Calculated properties

crystal, system, method, remark, result
homogeneous gas-phase protolytic reaction between NbF3I2 and HI producing NbF2I3 and HF, -, r2SCAN-D4//ωB97X-D3(BJ), the same calculation in ωB97M-V missed its lab check on activation energies; the saddle lies below the separated products, activation enthalpy at 298 K relative to the separated reactants on the singlet surface 26.2 kJ mol⁻¹
dmbd adsorbed on Al/Ru-terminated RuAl(110), "dmbd: 2,3-dimethylbutadiene", rev-vdW-DF2, this method missed its lab check on binding energies, adsorption free energy in the harmonic approximation at 200 °C and 10 Pa -0.87 eV; adsorption free energy in the harmonic approximation at 300 °C and 10 Pa -0.58 eV; adsorption free energy in the harmonic approximation at 400 °C and 10 Pa -0.30 eV
amorphous indium gallium zinc oxide with an atomic ratio of In:Ga:Zn = 2:1:3, metal with a share of the trapped electrons at an O vacancy (charge 0), LAK ΔSCF on r2SCAN geometries, not checked against measurements; a learned potential made the glass; some sites may ionize in a larger cell; some sites include a lasting rearrangement of the glass, "mean In 3d core-level binding-energy shift over 24 In sites (relative to the In mean in the defect-free film) -0.43 eV; In 3d XPS binding-energy shift from the element's average in the defect-free film (lowest of 24 sites occupied by In) -0.77 eV; XPS binding-energy shift of In 3d from the indium average in the defect-free film (highest value among 24 sites where the probed atom is In) 0.03 eV; intersite spread in the chemical shift of the In 3d photoelectron binding energy (1σ, restricted to the 24 sites where that atom is In) 0.24 eV; average In 3d binding energy shift of the 4 In atoms coordinated by 3 O, with respect to the In average in the defect-free film -0.38 eV; average In 3d binding energy shift of the 15 In atoms coordinated by 4 O, with respect to the In average in the defect-free film -0.40 eV"
SiH3N(CH3)2 on the Co/Si-terminated CoSi(100) surface at an initial Si adatom coverage of 13.7 nm⁻², 1.17 nm² of surface per periodic cell, optB88-vdW//rev-vdW-DF2, the same calculation in rev-vdW-DF2 missed its lab check on clean surfaces; an adsorbed state may be short-lived; it may split as it lands; it binds differently on the clean surface, adsorption energy difference from the bare surface (positive if weaker) 0.97 eV
fluorinated m-HfO2(-111) with 18.3 F/nm², "ligand transfer F* + B(OCH3)3 → OCH3* + BF(OCH3)2, which hands OCH3 to a top Hf atom (originally bonded to 5 F and 3 O), simulation cell with a 1.31 nm² cross-section parallel to the surface", transition-state theory on ωB97M-V//r2SCAN+rVV10, "r2SCAN+rVV10 missed its lab check on barriers; a higher saddle may lie on the way; the barrier may be largely the molecule's release from another site; the starting site has a lower form; the surface is metastable, as it has a lower form", "log10 of the reaction rate per free site (s⁻¹) from the gas at 1 Torr and 150 °C -1.1; log10 of the reaction rate per free site (s⁻¹) from the gas at 1 Torr and 250 °C -1.0; log10 of the reaction rate per free site (s⁻¹) from the gas at 1 Torr and 350 °C -0.9; log10 of the unimolecular rate constant in s⁻¹ at 150 °C, adsorbed state to transition state 2.1; log10 of the unimolecular rate constant in s⁻¹ at 250 °C, adsorbed state to transition state 4.3; log10 of the unimolecular rate constant in s⁻¹ at 350 °C, adsorbed state to transition state 5.8"
bromellite (beryllium monoxide), "F–F defect pair (FO–FO), charge -2, atom: F with 2 Be at 1.52 to 1.68 Å, part of the defect", r2SCAN ΔSCF, "such values missed their lab check, which had only other elements", F 1s BE shift referenced to the fluorine-on-oxygen defect with charge +1 -4.54 eV; initial-state F 1s binding-energy shift with respect to the F_O defect with charge +1 -4.81 eV; final-state screening term in ΔEB(F 1s) relative to F_O(q = +1) 0.27 eV
gaseous CrCp(OH), name: (cyclopentadienyl)(hydroxo)chromium, binary-encounter-Bethe (BEB) theory on Hartree-Fock orbitals with an ωB97M-V threshold, not checked against measurements, total electron-impact ionization cross section at 8 eV 0.105 Å²; total electron-impact ionization cross section at 10 eV 0.513 Å²; total electron-impact ionization cross section at 12 eV 1.24 Å²; total electron-impact ionization cross section at 15 eV 2.58 Å²; total electron-impact ionization cross section at 20 eV 5.60 Å²; total electron-impact ionization cross section at 30 eV 10.3 Å²
"N2H4* on Ru(10-15) bearing 1.2 pre-adsorbed 1,3-cyclohexadiene (chd) molecules per nm²", "1.69 nm² cell, chd: 1,3-cyclohexadiene", optB88-vdW//rev-vdW-DF2, the same calculation in rev-vdW-DF2 missed its lab check on clean surfaces, adsorbate binding energy (negative = attractive) -1.59 eV